First-principles data

Mg₂Cd₃Se₂Te₃ [I-4m2, tetragonal], (1 0 0) face, 8.9 Å thin film; HSE06; mean distance to the nearest neighbour: 2.683 Å; distance between the film's outermost nuclei: 7.434 Å; shortest distance between two atoms: 2.604 Å
FeCo₃Ni₂ [P3m1, trigonal], (11-20) face, 3.7 Å thin film; PBEsol; mean distance to the nearest neighbour: 2.316 Å; distance between the film's outermost nuclei: 2.386 Å; shortest distance between two atoms: 2.219 Å
Zr₂N₂S [P-3m1, trigonal], (11-20) face, 3.6 Å thin film; HSE06; mean distance to the nearest neighbour: 2.122 Å; distance between the film's outermost nuclei: 1.937 Å; shortest distance between two atoms: 1.972 Å
Sc2PdCu2 [P4/mbm], (100) surface, 13.7 Å film; r2SCAN; mean distance to the nearest neighbour: 2.546 Å; distance between the film's outermost nuclei: 12.27 Å; shortest distance between two atoms: 2.388 Å
Fr2VOF5 [I4mm], (100) surface, 9.5 Å film; HSE06; mean distance to the nearest neighbour: 2.086 Å; distance between the film's outermost nuclei: 8.914 Å; shortest distance between two atoms: 1.586 Å
MgCdZnSe₃ [P3m1, trigonal], (11-20) face, 10.4 Å thin film; HSE06; mean distance to the nearest neighbour: 2.498 Å; distance between the film's outermost nuclei: 8.996 Å; shortest distance between two atoms: 2.396 Å
Sc₃Cu₄Si₂ [P-62m, hexagonal], (10-10) face, 11.0 Å thin film; r2SCAN; mean distance to the nearest neighbour: 2.527 Å; distance between the film's outermost nuclei: 9.895 Å; shortest distance between two atoms: 2.447 Å
InGaBi2 [I-42d], (110) surface, 9.2 Å film; r2SCAN; mean distance to the nearest neighbour: 2.788 Å; distance between the film's outermost nuclei: 7.779 Å; shortest distance between two atoms: 2.728 Å
PtGeS [Pca2₁, orthorhombic], (1 1 0) face, 8.3 Å thin film; r2SCAN; mean distance to the nearest neighbour: 2.323 Å; distance between the film's outermost nuclei: 8.247 Å; shortest distance between two atoms: 2.262 Å
AgIn₄ [I4/m, tetragonal], (1 0 0) face, 3.4 Å thin film; PBEsol; mean distance to the nearest neighbour: 2.909 Å; distance between the film's outermost nuclei: 2.609 Å; shortest distance between two atoms: 2.903 Å
Zr3Sn, (001) film, about 10 Å thick, with Al for the outermost Sn; PBEsol; mean distance to the nearest neighbour: 2.964 Å; height between the outermost atoms: 7.487 Å; distance from a replaced site to the nearest atom of the rest of the film: 2.926 Å
V₄Au₂CN [P-3m1, trigonal], (10-10) face, 12.6 Å thin film; r2SCAN; mean distance to the nearest neighbour: 2.159 Å; distance between the film's outermost nuclei: 11.77 Å; shortest distance between two atoms: 1.879 Å
KGdPdO₃ [C2/m, monoclinic], (1 0 0) face, 12.5 Å thin film; PBEsol; mean distance to the nearest neighbour: 2.166 Å; distance between the film's outermost nuclei: 10.45 Å; shortest distance between two atoms: 1.955 Å
AlPS4 [C2/m], sheet, 3 layers; HSE06+D3; mean distance to the nearest neighbour: 2.087 Å; height between the outermost atoms: 16.37 Å; mean spacing of the layers: 6.354 Å
Y3NiIn2Ga3 [P-62m], (10-10) surface, 12.3 Å film; r2SCAN; mean distance to the nearest neighbour: 2.729 Å; distance between the film's outermost nuclei: 10.91 Å; shortest distance between two atoms: 2.601 Å
ScBiSe [P4/nmm, tetragonal], (1 1 0) face, 8.1 Å thin film; r2SCAN; mean distance to the nearest neighbour: 2.774 Å; distance between the film's outermost nuclei: 5.921 Å; shortest distance between two atoms: 2.566 Å
BaCaZn [P4/nmm], (101) surface, 11.1 Å film; r2SCAN; mean distance to the nearest neighbour: 3.217 Å; distance between the film's outermost nuclei: 9.847 Å; shortest distance between two atoms: 2.969 Å
Zr₄TiZn [Cmmm, orthorhombic], (0 1 0) face, 12.9 Å thin film; r2SCAN; mean distance to the nearest neighbour: 2.945 Å; distance between the film's outermost nuclei: 10.45 Å; shortest distance between two atoms: 2.891 Å
Sc₄ZrRu₅ [P4/mmm, tetragonal], (1 1 0) face, 9.0 Å thin film; r2SCAN; mean distance to the nearest neighbour: 2.704 Å; distance between the film's outermost nuclei: 6.805 Å; shortest distance between two atoms: 2.672 Å
Ru2Co3 [Immm], (001) surface, 12.6 Å film; r2SCAN; mean distance to the nearest neighbour: 2.465 Å; distance between the film's outermost nuclei: 11.30 Å; shortest distance between two atoms: 2.425 Å
RbLi₂BiCl₆ [R-3, rhombohedral], (11-20) face, 9.9 Å thin film; PBEsol; mean distance to the nearest neighbour: 2.520 Å; distance between the film's outermost nuclei: 8.684 Å; shortest distance between two atoms: 2.247 Å
TaMoS2Te2 [Pm], sheet, 3 layers; r²SCAN+rVV10; mean distance to the nearest neighbour: 2.528 Å; height between the outermost atoms: 16.92 Å; mean spacing of the layers: 6.780 Å
Ti₂Ni₂AlBi [I-42d, tetragonal], (1 1 0) face, 8.3 Å thin film; PBEsol; mean distance to the nearest neighbour: 2.400 Å; distance between the film's outermost nuclei: 6.957 Å; shortest distance between two atoms: 2.334 Å
CaYO2Cl [C2/m], (010) surface, 3.9 Å film; HSE06; mean distance to the nearest neighbour: 2.259 Å; distance between the film's outermost nuclei: 2.227 Å; shortest distance between two atoms: 2.108 Å